Ag2BaGeSe4 (space group I222, #23) by r2SCAN+rVV10 → 1D u_rms(Ag) at 0 K 0.055 Å, 1D u_rms(Ba) at 0 K 0.043 Å, 1D u_rms(Ge) at 0 K 0.042 Å, 1D u_rms(Se) at 0 K 0.046 Å
PbSe2O5 (space group P2_1/c, #14) by r2SCAN → 1D u_rms(Pb) at 0 K 0.040 Å, 1D u_rms(Se) at 0 K 0.043 Å, 1D u_rms(O) at 0 K 0.070 Å